First-principles data

Task: estimate the GGA-PBEsol result for Mo$_{3}$C$_{2}$ (space group #12).
Answer: ω$_{ln}$ 21.3 meV, clean-limit London penetration depth 69 nm, clean-limit coherence length 14 nm, relative spread of the superconducting gap Δ$_{k}$ across the Fermi surface 34 % and λ × mean-squared phonon energy 1010 meV²

Q: What does GGA-PBEsol give for ZrNbCN (space group P4/nmm)?
A: The ω$_{ln}$ is 27.4 meV, the clean-limit London penetration depth is 39 nm, the clean-limit coherence length is 30 nm, the relative spread of the superconducting gap Δ$_{k}$ across the Fermi surface is 27 % and the λ × mean-squared phonon energy is 1449 meV².

Task: estimate the GGA-PBEsol result for Mo$_{2}$Nb$_{2}$C$_{3}$ (space group #12).
Answer: ω$_{ln}$ 25.6 meV, clean-limit London penetration depth 60 nm, clean-limit coherence length 63 nm, relative spread of the superconducting gap Δ$_{k}$ across the Fermi surface 61 % and λ × mean-squared phonon energy 957 meV²

Q: What does r²SCAN give for tetragonal pentamolybdenum trisilicide (space group #140) (spin-orbit: if heavy)?
A: The ω$_{ln}$ is 22.0 meV, the r2SCAN London penetration depth λ$_{L}$ in the clean limit, including any SOC correction is 70 nm, the intrinsic coherence length ξ$_{0}$ (r²SCAN, SOC-corrected where applicable) is 259 nm, the spread of the SC gap Δ(k) over the FS (r2SCAN, incl. any SOC correction) is 40 % and the electron–phonon coupling constant times mean square phonon energy (r2SCAN, including any spin–orbit correction) is 299 meV².